DFT results

Calculations on a beryllium–calcium defect pair (Be_{Ga}–Ca_{Ga}) in wurtzite GaN (charge -1, spin 1/2, about C1 symmetry, nucleus: Ga with 4 N at 1.94 to 1.96 Å, 4.46 Å from the atom with the most spin) with r2SCAN on HSE06 geometries yield a net unpaired spin inside the atomic Voronoi polyhedron of 0.012 electrons.